We ran r²SCAN+rVV10 with HSE06 band edges on perovskite LaLuO3(100) on top of cubic BAs(110) and found that its VBO (LaLuO3 − BAs) is -3.36 eV and its CBO (LaLuO3 − BAs) is 1.44 eV.

When P-3m1 Ag2BaS2(10-11) on I-42d CdSiAs2(110) is calculated with r²SCAN+rVV10, the interface separation energy is 0.468 J/m^2, the shortest distance across the interface is 2.14 Å and the interface dipole potential is -0.824 eV.

We ran HSE06 with r²SCAN's spin-orbit shift on a bilayer with Sb2Te3 on top of GeH and found that its theoretical band gap of GeH is 1.95 eV and its theoretical band gap of Sb2Te3 is 0.718 eV.

When a fcc Al(100)/tetragonal ZnGa2Te4(100) stack is calculated with r²SCAN+rVV10 (remark: this method failed a lab check: work of separation), the interface separation energy is 0.456 J/m^2.